formula  space group  functional  result
BaSr₃Sc₂Ga₂O₁₀  Ama2  DD-RSH-CAM with spin-orbit coupling  theoretical band-gap energy 5.62 eV
(BF₃)(CF₄)₂(ClO₂F)  P1  r2SCAN+rVV10  volume per atom 13.3 Å³/atom